First-principles data

According to transition-state theory on rev-vdW-DF2//r²SCAN+rVV10, the etch step (*Si)SiBr3 + HBr(g) → *SiH + SiBr4(g) (HBr breaking the last Si-Si back bond; once the site has reacted with 2 HBr) on slab of Si(111) whose top-layer atoms are each capped with one H (1.15 nm² supercell) (remark: r2SCAN+rVV10 missed its lab check on barriers) has a log10 of the rate of passage through the TS in s⁻¹ per free site from the gas-phase reactant at 1 Torr and 25 °C of -15.5, a log10 of the rate of passage through the TS in s⁻¹ per free site from the gas-phase reactant at 1 Torr and 250 °C of -7.4, a log10 of the rate of passage through the TS in s⁻¹ per free site from the gas-phase reactant at 1 Torr and 600 °C of -2.9, a log10 of the elementary-step rate constant in s⁻¹ from the adsorbed state at T = 25 °C of -9.4 and a log10 of the elementary-step rate constant in s⁻¹ from the adsorbed state at T = 250 °C of 0.1.
According to r2SCAN, a pair made of hafnium-site barium and hafnium-site barium in monoclinic HfO₂ (space group P2₁/c) (lowest-energy structure taken separately for each charge) (remark: not checked against measurements) has a lowest principal value of the elastic dipole tensor for q = -4, EF = E_VBM (positive = expansive) of 13.5 eV, a middle of the three eigenvalues of the elastic dipole P, charge state q = -4, Fermi level pinned at the VBM, P > 0 for expansion of 45.7 eV and a highest principal component of the elastic dipole tensor, P_max (charge state -4, Fermi level at the valence band maximum, positive for expansion of the host) of 50.0 eV.
At the harmonic transition-state theory on rev-vdW-DF2 level, CH₄* → CH₃* + H* on Al/Co-terminated CoAl(110) with 6.6 preadsorbed Al(CH₃) per nm² (0.91 nm² surface supercell) (remark: this method missed its lab check on clean surfaces' barriers; the layer rearranges into a higher form than its reference, and a lower one may exist; the barrier may be too high, as the path starts above the reactants' lowest state) shows a log10(k_rev/s⁻¹) at 300 °C, per site at unit coverages of 7.8.
At the r2SCAN level, a pair made of oxygen-site nitrogen and zirconium-site magnesium in baddeleyite (ZrO₂) (charge +3, at a 3-fold site of O, C1 symmetry, local vibrational mode: the 3rd highest of 3) (remark: its lab check passed, but had no case like this) shows a ν_harm of 862 cm-1 and a harmonic wavenumber after ¹⁴N → ¹⁵N isotopic substitution at the defect N atom of 858 cm-1.
At the r2SCAN level, an O vacancy near the interface of Al2O3 on Al0.25Ga0.75N(0001) (0.8 Å into the amorphous Al2O3 from interface 1, the Ga face, (0001), of Al0.25Ga0.75N against Al2O3, at a site bonded to 2 Al + 1 Ga) (remark: one site in one model; a lower structure may be missing; the same calculation in HSE06 missed its lab check) shows a disproportionation energy U_eff for 2 D^q → D^(q+1) + D^(q−1), q = +1 of -0.08 eV.
At the harmonic transition-state theory on optB88-vdW//rev-vdW-DF2 level, the reaction Ru(MeCp)2* + H* → Ru(MeCp)* + MeCpH* on Ru(0001) precovered with 10.1 H per nm² (1.59 nm² cell, MeCpH: 1-methylcyclopentadiene) (remark: the same calculation in rev-vdW-DF2 missed its lab check on clean surfaces' barriers; the search may have missed a lower arrangement of the layer; the path may rise further; only an estimate, as no saddle converged; may be too fast, as any rise to the separated fragments isn't counted) shows a log10 of the forward reaction rate per site in s⁻¹ at unit coverages and 200 °C of 0.7, a log10 of the forward reaction rate per site in s⁻¹ at unit coverages and 300 °C of 2.8 and a log10 of the forward reaction rate per site in s⁻¹ at unit coverages and 400 °C of 4.2.
According to r²SCAN with half a core hole, an O atom (neighbours Ga at 1.86 Å (which has 4 O), Ga at 1.87 Å (4 O), Zn at 1.97 Å (4 O); 2.23 Å from the defect) at an O vacancy (charge +2; the missing O was bonded to 2 Ga and 1 Zn; nearest metals Ga at 2.0 Å, Zn at 2.4 Å, Ga at 2.9 Å, Ga at 3.0 Å and Ga at 3.1 Å) in a-Ga-Zn-O (cation ratio Ga:Zn = 5:1) (smeared by 1 eV, energy axis anchored to the peak position measured for ZnO) (remark: not checked against measurements; a learned potential made the glass; includes a lasting rearrangement of the glass) has a height of the only peak in the O K-edge absorption cross-section of 1.24 Mb.
At the r²SCAN molecular dynamics level, the recoil ejection of AlF from the surface of (100) surface of aluminum, initially bare, with 0.8 fluorine atoms added per square nanometer (kick along the outward normal to the group AlF as a whole with ligands that it shared with its neighbours, which has 8 Al-Al and 1 F-Al bonds to the surface and whose Al lies 1.16 Å below the highest atom, 1.27 nm² cell at 0 K) (remark: this method missed its lab check on differences between elements' cohesive energies; the threshold for a recoil of one of its atoms alone could be quite different) shows a critical recoil energy of 3.11 eV and a ratio of the threshold recoil energy Tth to the fixed-atom removal energy E_rem of 1.10.